r²SCAN+U predicts that NaLaCu2O4 in I4/mmm has a compression modulus of 137 GPa.
r²SCAN+U gives monoclinic Fe8Ti3O18 in C2/m a compression modulus of 116 GPa.